DFT results

crystal, symmetry, case, method, remark, result
Cd6SeS3Te2, "C2, No. 5", "+3.6% shear, axes [100] and [010]", PET-OMAD-S+D3(BJ) (machine-learned potential), without LO-TO splitting, highest optical phonon frequency at Γ 284 1/cm
AlInHgTe4, "I-4, No. 82", -, mTASK, -, hole eff. mass (directional harmonic avg.) 0.295 m₀
AgAuMgLa, "R3m, No. 160", -, r²SCAN, -, ρ(300 K) 22 micro-ohm cm
Ag2Pd3Mg, "P-3m1, No. 164", -, PBEsol, -, D(E) averaged from about 0.2 eV below to about 0.2 eV above EF 0.206 states/eV per atom
NbWSiC3, P3m1, -, r²SCAN, -, cell length a 3.185 angstrom; lattice constant c 8.471 angstrom; D_calc 7.604 g/cm³; mean nearest-neighbor separation 1.978 angstrom; shortest Nb nearest-neighbour distance 2.057 angstrom; longest Nb–neighbour distance in the first coordination sphere 2.093 angstrom
SnAuNi, "I4/mmm, No. 139", +0.75% [100] uniaxial strain, LDA, -, volume per atom 17 Å^3/atom
InMn, "P6/mmm, No. 191", -2% [11-20] uniaxial strain, PBEsol, -, volume per atom 19 Å^3/atom
Ta2Y5O12, "C2/m, No. 12", -, r²SCAN, -, formation enthalpy -3.6 eV/atom
La2TaNbSe8, C2, on the lattice of Lu2TaNbSe8, PET-OMAD-S (machine-learned potential), without LO-TO splitting, highest optical phonon frequency at Γ 275 1/cm
Al3PBiSb, P3m1, -, r²SCAN, -, lowest Γ-point phonon frequency excluding acoustic modes (imaginary reported as negative) 29.98 1/cm
AlRbPH, "P6_3mc, No. 186", -, SCAN, -, formation enthalpy -0.6 eV/atom
RhBiSe, P213, on the lattice of RhSbSe, PBEsol, -, lowest Γ-point phonon frequency excluding acoustic modes (imaginary reported as negative) 78.73 1/cm
Al4CuAg2Ir, "P3m1, No. 156", -, MS2, doubtful: it includes the strain energy of another functional's geometry, formation enthalpy -0.3 eV/atom
GaSc5N6, "Pmmm, No. 47", -, PBEsol, -, volume per atom 11 Å^3/atom
Mn2B, "I4/mcm, No. 140", "+2% (100) biaxial strain, out-of-plane dimension fixed", MACE-MPA-0 (machine-learned potential), without LO-TO splitting, highest optical phonon frequency at Γ 455 1/cm
ordered Cd0.4Hg0.6Se, "R3m, No. 160", -, r²SCAN, without LO-TO splitting, highest optical phonon frequency at Γ 188 1/cm